Calculations on rhombohedral BTO (-2.4% [1-100] uniaxial strain, lateral dimensions fixed) with rigid-ion Morse (force field) (remark: doubtful) yield an elastic strain energy of 7.582 meV atom⁻¹ and a σ (uniaxial, tension positive) of -8.058 GPa. With DFT-LDA, we obtain for Mo1 O8 V2 [Cmm2] (biaxially strained by +2% in the (001) plane) an elastic strain energy of 12.59 meV atom⁻¹ and an average in-plane stress (σxx + σyy)/2 (tensile > 0) of 8.293 GPa. Calculations on polar orthorhombic hafnia [Pca21] (-4.5% [001] uniaxial strain, lateral dimensions fixed) with PET-MAD-S 1.6 (machine-learned potential) yield an elastic strain energy of 29.53 meV atom⁻¹ and a σ (uniaxial, tension positive) of -18.30 GPa. With EAM (force field), we obtain for hcp aluminum [P63/mmc] (applied [1-100]–[0001] shear of +3.6%) an elastic strain energy of 1.643 meV atom⁻¹ and a shear stress τ of 0.812 GPa.